Computed values

With DFT-r2SCAN, we obtain for BaSiF6 (R-3m) a crystal density of 4.44 g cm⁻³, a signed distance to the hull of all other phases (positive above) of -159 meV atom⁻¹ and a crystal binding energy relative to isolated atoms of 5.34 eV atom⁻¹. When BaSiF6 (R-3m) is measured, the density is 4.279 g/cm³ (288 K).

With r²SCAN+rVV10, we obtain for Ti3S4F (C2/m) a crystal density of 3.40 g cm⁻³, a signed distance to the hull of all other phases (positive above) of 46 meV atom⁻¹, a crystal binding energy relative to isolated atoms of 5.45 eV atom⁻¹ and a DOS at EF of 0.39 per eV per atom.

Calculations on ZrCr2NiO6 (Pca21) with r²SCAN+U yield a crystal density of 5.77 g cm⁻³ and a signed distance to the hull of all other phases (positive above) of 73 meV atom⁻¹.

Calculations on Ta13Ge2 (Pnnm) (no spin) with DFT-r2SCAN yield a crystal density of 15.62 g cm⁻³, a crystal binding energy relative to isolated atoms of 7.55 eV atom⁻¹ and a DOS at EF of 0.713 per eV per atom.

With DFT-r2SCAN, we obtain for Mn2CaGeN4 (Pm) a crystal density of 5.15 g cm⁻³, a signed distance to the hull of all other phases (positive above) of 123 meV atom⁻¹ and a crystal binding energy relative to isolated atoms of 4.52 eV atom⁻¹.

With DFT-r2SCAN, we obtain for AlLa2O4 (P-1) a crystal density of 5.35 g cm⁻³, a signed distance to the hull of all other phases (positive above) of 88 meV atom⁻¹ and a crystal binding energy relative to isolated atoms of 6.67 eV atom⁻¹.

With DFT-r2SCAN, we obtain for Li4O3 (Pnma) a crystal density of 2.05 g cm⁻³ and a crystal binding energy relative to isolated atoms of 3.75 eV atom⁻¹.

With DFT-r2SCAN, we obtain for Co9MnTa6Si2 (P-3m1) a crystal density of 12.66 g cm⁻³, a signed distance to the hull of all other phases (positive above) of 60 meV atom⁻¹, a crystal binding energy relative to isolated atoms of 6.01 eV atom⁻¹ and a DOS at EF of 0.82 per eV per atom.

With DFT-r2SCAN, we obtain for TiYN2 (P3) a crystal density of 5.54 g cm⁻³, a signed distance to the hull of all other phases (positive above) of 81 meV atom⁻¹, a crystal binding energy relative to isolated atoms of 6.47 eV atom⁻¹ and a DOS at EF of 0.25 per eV per atom.

With r²SCAN+U, we obtain for Ti3MgO6 (R-3) a crystal density of 4.03 g cm⁻³ and a signed distance to the hull of all other phases (positive above) of 79 meV atom⁻¹.

Calculations on ilmenite-type LiAsO3 (R-3) with DFT-r2SCAN yield a crystal density of 4.54 g cm⁻³, a signed distance to the hull of all other phases (positive above) of -39 meV atom⁻¹ and a crystal binding energy relative to isolated atoms of 4.31 eV atom⁻¹. When LiAsO3 (C2/c) is measured, the density is 3.66 g/cm³ (single crystal, pycnometry).

With r²SCAN+rVV10, we obtain for GaNiYS4 (Pnma) a crystal density of 3.94 g cm⁻³ and a crystal binding energy relative to isolated atoms of 4.79 eV atom⁻¹.

Calculations on SnMo3SiN5 (P-3) with r²SCAN+rVV10 yield a crystal density of 6.44 g cm⁻³, a signed distance to the hull of all other phases (positive above) of 40 meV atom⁻¹ and a DOS at EF of 0.10 per eV per atom.

Calculations on WLaSr3N5 (P21/c) with DFT-r2SCAN yield a crystal density of 5.96 g cm⁻³ and a crystal binding energy relative to isolated atoms of 5.33 eV atom⁻¹.

With DFT-r2SCAN, we obtain for Zr3ScN5 (Cmcm) a crystal density of 5.93 g cm⁻³, a signed distance to the hull of all other phases (positive above) of 27 meV atom⁻¹ and a crystal binding energy relative to isolated atoms of 6.87 eV atom⁻¹.

Calculations on Al2KSbO6 (Cm) with r²SCAN+rVV10 yield a crystal density of 4.45 g cm⁻³, a signed distance to the hull of all other phases (positive above) of 9 meV atom⁻¹ and a crystal binding energy relative to isolated atoms of 5.43 eV atom⁻¹.

Calculations on Pt3GeSe5 (Pnma) with r²SCAN+rVV10 yield a crystal density of 9.04 g cm⁻³, a signed distance to the hull of all other phases (positive above) of 97 meV atom⁻¹ and a crystal binding energy relative to isolated atoms of 4.40 eV atom⁻¹.

With DFT-r2SCAN, we obtain for Zr3InN5 (Cm) a crystal density of 6.27 g cm⁻³, a signed distance to the hull of all other phases (positive above) of 80 meV atom⁻¹ and a crystal binding energy relative to isolated atoms of 6.17 eV atom⁻¹.

Calculations on TiV2Si (F-43m) with DFT-r2SCAN yield a crystal density of 5.31 g cm⁻³, a crystal binding energy relative to isolated atoms of 5.11 eV atom⁻¹ and a DOS at EF of 0.072 per eV per atom.

With r²SCAN+rVV10, we obtain for GaCl2F (C2/m) a crystal density of 3.14 g cm⁻³, a signed distance to the hull of all other phases (positive above) of 101 meV atom⁻¹ and a crystal binding energy relative to isolated atoms of 3.43 eV atom⁻¹.

With DFT-r2SCAN, we obtain for Cu3Pd4Ni2 (C2/m) a crystal density of 10.44 g cm⁻³, a signed distance to the hull of all other phases (positive above) of 51 meV atom⁻¹, a crystal binding energy relative to isolated atoms of 4.19 eV atom⁻¹ and a DOS at EF of 0.66 per eV per atom.

With DFT-r2SCAN, we obtain for Ni3Ba3As4 (C2/m) a crystal density of 6.03 g cm⁻³, a signed distance to the hull of all other phases (positive above) of 83 meV atom⁻¹, a crystal binding energy relative to isolated atoms of 3.98 eV atom⁻¹ and a DOS at EF of 0.54 per eV per atom.

With r²SCAN+U+rVV10, we obtain for Fe14O19(OH)4·2H2O (C2) a crystal density of 4.30 g cm⁻³.

Calculations on Ag2PdMo (P21/m) with DFT-r2SCAN yield a crystal density of 10.65 g cm⁻³, a signed distance to the hull of all other phases (positive above) of 32 meV atom⁻¹, a crystal binding energy relative to isolated atoms of 3.90 eV atom⁻¹ and a DOS at EF of 0.35 per eV per atom.

Calculations on Cr2BaTe4 (P-1) with r²SCAN+rVV10 yield a crystal density of 5.55 g cm⁻³, a signed distance to the hull of all other phases (positive above) of 38 meV atom⁻¹ and a crystal binding energy relative to isolated atoms of 3.71 eV atom⁻¹.

With DFT-r2SCAN, we obtain for Rh2Mn2H (Cmce) a crystal density of 8.77 g cm⁻³, a signed distance to the hull of all other phases (positive above) of -16 meV atom⁻¹, a crystal binding energy relative to isolated atoms of 4.29 eV atom⁻¹ and a DOS at EF of 0.34 per eV per atom.

Calculations on Nb6Mn6ZnGaSi4 (Pmm2) with DFT-r2SCAN yield a crystal density of 6.99 g cm⁻³, a signed distance to the hull of all other phases (positive above) of 43 meV atom⁻¹, a crystal binding energy relative to isolated atoms of 4.95 eV atom⁻¹ and a DOS at EF of 0.35 per eV per atom.

With r²SCAN+rVV10, we obtain for Nb2OTe2 (P4/mmm) a crystal density of 5.34 g cm⁻³, a signed distance to the hull of all other phases (positive above) of 140 meV atom⁻¹, a crystal binding energy relative to isolated atoms of 5.38 eV atom⁻¹ and a DOS at EF of 0.50 per eV per atom.

Calculations on Sn2PO4Cl (Cmcm) with r²SCAN+rVV10 yield a crystal density of 4.39 g cm⁻³, a signed distance to the hull of all other phases (positive above) of -12 meV atom⁻¹ and a crystal binding energy relative to isolated atoms of 4.79 eV atom⁻¹.

Calculations on AlGe3N5 (P21) with DFT-r2SCAN yield a crystal density of 4.77 g cm⁻³, a signed distance to the hull of all other phases (positive above) of 45 meV atom⁻¹ and a crystal binding energy relative to isolated atoms of 4.80 eV atom⁻¹.

Calculations on RhZn3As3 (P1) with r²SCAN+rVV10 yield a crystal density of 6.79 g cm⁻³, a signed distance to the hull of all other phases (positive above) of 83 meV atom⁻¹, a crystal binding energy relative to isolated atoms of 3.13 eV atom⁻¹ and a DOS at EF of 0.10 per eV per atom.

With r²SCAN+rVV10, we obtain for SiTe2Se2 (Pca21) a crystal density of 4.88 g cm⁻³, a signed distance to the hull of all other phases (positive above) of 35 meV atom⁻¹ and a crystal binding energy relative to isolated atoms of 3.31 eV atom⁻¹.